Calculated properties

- Ga2TeSe in R-3m, +1.5% shear strain between [11-20] and [1-100]: r2SCAN meta-GGA (remark: doubtful: the differences between the cells may be largely numerical noise or rounding) direction-averaged Drude plasma frequency 7.236 eV, mean ρ_0 × λ over crystal directions 10.50 10⁻¹⁶ Ω m²
- Sr₅Mg in R32: r2SCAN meta-GGA direction-averaged Drude plasma frequency 2.336 eV, in-plane Drude plasma frequency 1.898 eV, free-carrier plasma energy in the c direction 3.027 eV, mean ρ_0 × λ over crystal directions 30.40 10⁻¹⁶ Ω m², in-plane ρλ product 44.11 10⁻¹⁶ Ω m², c-axis resistivity–mean free path product 18.75 10⁻¹⁶ Ω m²
- Hf₂Ge in I4/mcm, +1.5% uniaxial strain along [100]: DFT (PBEsol) direction-averaged Drude plasma frequency 3.724 eV, mean ρ_0 × λ over crystal directions 18.61 10⁻¹⁶ Ω m², strain energy 2.903 meV atom⁻¹, applied uniaxial stress (σ > 0 for tension) 3.227 GPa
- Al₄ZnGa in P4/mmm: DFT (PBEsol) direction-averaged Drude plasma frequency 10.99 eV, in-plane Drude plasma frequency 11.36 eV, free-carrier plasma energy in the c direction 10.21 eV, mean ρ_0 × λ over crystal directions 6.001 10⁻¹⁶ Ω m², in-plane ρλ product 5.660 10⁻¹⁶ Ω m², c-axis resistivity–mean free path product 6.824 10⁻¹⁶ Ω m²
- CaZnGe in P4/nmm: DFT (PBEsol) (remark: doubtful) direction-averaged Drude plasma frequency 2.681 eV, in-plane Drude plasma frequency 3.148 eV, free-carrier plasma energy in the c direction 1.319 eV, c-axis resistivity–mean free path product 79.76 10⁻¹⁶ Ω m²
- SrLaAgSn in F-43m: DFT (PBEsol) (remark: doubtful) direction-averaged Drude plasma frequency 2.203 eV, mean ρ_0 × λ over crystal directions 50.01 10⁻¹⁶ Ω m²
- TiPtCu4 in F-43m: r2SCAN meta-GGA (remark: doubtful: two programs disagree under PBEsol) direction-averaged Drude plasma frequency 2.151 eV, mean ρ_0 × λ over crystal directions 39.30 10⁻¹⁶ Ω m²
- TiIrGe in P63/mmc: r2SCAN meta-GGA direction-averaged Drude plasma frequency 6.043 eV, in-plane Drude plasma frequency 4.346 eV, free-carrier plasma energy in the c direction 8.472 eV, mean ρ_0 × λ over crystal directions 8.736 10⁻¹⁶ Ω m², in-plane ρλ product 17.32 10⁻¹⁶ Ω m², c-axis resistivity–mean free path product 4.387 10⁻¹⁶ Ω m²
- HfPtSi in P6₃mc: DFT (PBEsol) (remark: doubtful) direction-averaged Drude plasma frequency 2.463 eV, free-carrier plasma energy in the c direction 1.911 eV, c-axis resistivity–mean free path product 44.55 10⁻¹⁶ Ω m²
- HfTiWN3 in I4mm: r2SCAN meta-GGA direction-averaged Drude plasma frequency 7.070 eV, in-plane Drude plasma frequency 8.615 eV, free-carrier plasma energy in the c direction 1.242 eV, mean ρ_0 × λ over crystal directions 7.659 10⁻¹⁶ Ω m², in-plane ρλ product 5.161 10⁻¹⁶ Ω m², c-axis resistivity–mean free path product 240.1 10⁻¹⁶ Ω m²
- AgPtCu₄ in F4̄3m: DFT (PBEsol) direction-averaged Drude plasma frequency 5.820 eV, mean ρ_0 × λ over crystal directions 10.14 10⁻¹⁶ Ω m², isotropic Poisson ratio (VRH) 0.347, longitudinal sound speed in the polycrystalline material 4.582 km s⁻¹, transverse sound velocity v_t of the polycrystalline aggregate 2.216 km s⁻¹, Debye temperature Θ_D from the average sound velocity 317.1 K
- Mg2CuSn in P4/mmm: r2SCAN meta-GGA direction-averaged Drude plasma frequency 8.741 eV, in-plane Drude plasma frequency 8.966 eV, free-carrier plasma energy in the c direction 8.271 eV, mean ρ_0 × λ over crystal directions 8.815 10⁻¹⁶ Ω m², in-plane ρλ product 8.528 10⁻¹⁶ Ω m², c-axis resistivity–mean free path product 9.453 10⁻¹⁶ Ω m²
- Sr₂AgGa in P4/mmm: r2SCAN meta-GGA direction-averaged Drude plasma frequency 4.416 eV, in-plane Drude plasma frequency 4.637 eV, free-carrier plasma energy in the c direction 3.937 eV, mean ρ_0 × λ over crystal directions 14.79 10⁻¹⁶ Ω m², in-plane ρλ product 14.77 10⁻¹⁶ Ω m², c-axis resistivity–mean free path product 14.82 10⁻¹⁶ Ω m²
- SrCu₃Ag₂ in P6/mmm: r2SCAN meta-GGA direction-averaged Drude plasma frequency 5.811 eV, in-plane Drude plasma frequency 4.649 eV, free-carrier plasma energy in the c direction 7.621 eV, mean ρ_0 × λ over crystal directions 12.29 10⁻¹⁶ Ω m², in-plane ρλ product 17.11 10⁻¹⁶ Ω m², c-axis resistivity–mean free path product 7.868 10⁻¹⁶ Ω m²
- Mg₂PtAg in Cmmm: r2SCAN meta-GGA direction-averaged Drude plasma frequency 7.118 eV, mean ρ_0 × λ over crystal directions 10.60 10⁻¹⁶ Ω m²
- Y₂PdSn₃ in Cm, on the lattice of Ca2PdSn3: DFT (PBEsol) direction-averaged Drude plasma frequency 2.918 eV, mean ρ_0 × λ over crystal directions 23.33 10⁻¹⁶ Ω m²
- AgCu₄In in F4̄3m: DFT (PBEsol) direction-averaged Drude plasma frequency 6.945 eV, mean ρ_0 × λ over crystal directions 9.201 10⁻¹⁶ Ω m², isotropic Poisson ratio (VRH) 0.349, longitudinal sound speed in the polycrystalline material 4.444 km s⁻¹, transverse sound velocity v_t of the polycrystalline aggregate 2.141 km s⁻¹, Debye temperature Θ_D from the average sound velocity 298.4 K
- SrPt₄Ag in F4̄3m: DFT (PBEsol) direction-averaged Drude plasma frequency 4.144 eV, mean ρ_0 × λ over crystal directions 15.13 10⁻¹⁶ Ω m², isotropic Poisson ratio (VRH) 0.323, longitudinal sound speed in the polycrystalline material 4.081 km s⁻¹, transverse sound velocity v_t of the polycrystalline aggregate 2.086 km s⁻¹, Debye temperature Θ_D from the average sound velocity 265.2 K
- LaRh₃Al₂ in P6/mmm, on the lattice of LaAg3Al2: r2SCAN meta-GGA direction-averaged Drude plasma frequency 5.041 eV, in-plane Drude plasma frequency 3.385 eV, free-carrier plasma energy in the c direction 7.303 eV, mean ρ_0 × λ over crystal directions 10.91 10⁻¹⁶ Ω m², in-plane ρλ product 20.18 10⁻¹⁶ Ω m², c-axis resistivity–mean free path product 5.686 10⁻¹⁶ Ω m²
- Ca2MgSnN in P4/mmm: DFT (PBEsol) direction-averaged Drude plasma frequency 3.292 eV, in-plane Drude plasma frequency 2.153 eV, free-carrier plasma energy in the c direction 4.821 eV, mean ρ_0 × λ over crystal directions 24.26 10⁻¹⁶ Ω m², in-plane ρλ product 42.05 10⁻¹⁶ Ω m², c-axis resistivity–mean free path product 13.14 10⁻¹⁶ Ω m²
- Ti3PtZn2 in P-3m1: DFT (PBEsol) direction-averaged Drude plasma frequency 3.054 eV, in-plane Drude plasma frequency 2.937 eV, free-carrier plasma energy in the c direction 3.277 eV, mean ρ_0 × λ over crystal directions 12.55 10⁻¹⁶ Ω m², in-plane ρλ product 13.82 10⁻¹⁶ Ω m², c-axis resistivity–mean free path product 10.61 10⁻¹⁶ Ω m²
- WAl₃ in P4/mmm: DFT (PBEsol) direction-averaged Drude plasma frequency 6.899 eV, in-plane Drude plasma frequency 7.434 eV, free-carrier plasma energy in the c direction 5.680 eV, mean ρ_0 × λ over crystal directions 8.757 10⁻¹⁶ Ω m², in-plane ρλ product 7.736 10⁻¹⁶ Ω m², c-axis resistivity–mean free path product 11.90 10⁻¹⁶ Ω m²
- Y₃GaO in Pm3̄m: DFT (PBEsol) direction-averaged Drude plasma frequency 4.060 eV, mean ρ_0 × λ over crystal directions 15.29 10⁻¹⁶ Ω m², isotropic Poisson ratio (VRH) 0.257, longitudinal sound speed in the polycrystalline material 5.311 km s⁻¹, transverse sound velocity v_t of the polycrystalline aggregate 3.039 km s⁻¹, Debye temperature Θ_D from the average sound velocity 370.3 K
- TaAgCo₂ in P4/mmm: DFT (PBEsol) (remark: doubtful: two programs disagree under PBEsol) direction-averaged Drude plasma frequency 2.202 eV, in-plane Drude plasma frequency 2.061 eV
- Mg₂Pt in I4/mcm: DFT (PBEsol) direction-averaged Drude plasma frequency 4.849 eV, in-plane Drude plasma frequency 5.243 eV, free-carrier plasma energy in the c direction 3.944 eV, mean ρ_0 × λ over crystal directions 16.80 10⁻¹⁶ Ω m², in-plane ρλ product 14.55 10⁻¹⁶ Ω m², c-axis resistivity–mean free path product 24.32 10⁻¹⁶ Ω m²
- LaTi₂Si₂N in I4/mmm, on the lattice of LaRu2Si2N: DFT (PBEsol) direction-averaged Drude plasma frequency 3.373 eV, in-plane Drude plasma frequency 3.163 eV, free-carrier plasma energy in the c direction 3.758 eV, mean ρ_0 × λ over crystal directions 11.09 10⁻¹⁶ Ω m², in-plane ρλ product 12.94 10⁻¹⁶ Ω m², c-axis resistivity–mean free path product 8.620 10⁻¹⁶ Ω m²
- ZrTaAl₄ in F4̄3m: DFT (PBEsol) direction-averaged Drude plasma frequency 4.105 eV, mean ρ_0 × λ over crystal directions 16.28 10⁻¹⁶ Ω m², isotropic Poisson ratio (VRH) 0.219, longitudinal sound speed in the polycrystalline material 6.387 km s⁻¹, transverse sound velocity v_t of the polycrystalline aggregate 3.830 km s⁻¹, Debye temperature Θ_D from the average sound velocity 497.3 K
- BaAl₂Sn₃ in P6/mmm, on the lattice of BaGa2Sn3: DFT (PBEsol) direction-averaged Drude plasma frequency 6.736 eV, in-plane Drude plasma frequency 5.690 eV, free-carrier plasma energy in the c direction 8.447 eV, mean ρ_0 × λ over crystal directions 11.08 10⁻¹⁶ Ω m², in-plane ρλ product 14.56 10⁻¹⁶ Ω m², c-axis resistivity–mean free path product 7.497 10⁻¹⁶ Ω m²
- CaYIr₄ in F4̄3m: DFT (PBEsol) direction-averaged Drude plasma frequency 3.409 eV, mean ρ_0 × λ over crystal directions 12.90 10⁻¹⁶ Ω m², isotropic Poisson ratio (VRH) 0.323, longitudinal sound speed in the polycrystalline material 4.676 km s⁻¹, transverse sound velocity v_t of the polycrystalline aggregate 2.389 km s⁻¹, Debye temperature Θ_D from the average sound velocity 307.0 K
- ordered Zr₀.₅Ti₀.₅TaSi in Cm: DFT (PBEsol) (remark: doubtful) direction-averaged Drude plasma frequency 3.837 eV
- GaBNSb in P3m1: TM (remark: doubtful) direction-averaged Drude plasma frequency 2.738 eV, free-carrier plasma energy in the c direction 1.888 eV, c-axis resistivity–mean free path product 82.14 10⁻¹⁶ Ω m²
- CuInAu2Sn2 in R3m: DFT (PBEsol) direction-averaged Drude plasma frequency 6.382 eV, in-plane Drude plasma frequency 6.474 eV, free-carrier plasma energy in the c direction 6.194 eV, mean ρ_0 × λ over crystal directions 12.79 10⁻¹⁶ Ω m², in-plane ρλ product 12.44 10⁻¹⁶ Ω m², c-axis resistivity–mean free path product 13.55 10⁻¹⁶ Ω m²